Q: What does ωB97M-V//ωB97X-D3(BJ) give for the gas-phase dissociative electron attachment e⁻ + MoCl3(OMe) → MoCl3⁻ + OCH3 (remark: not checked against measurements)?
A: The thermochemical threshold at 0 K is 0.66 eV.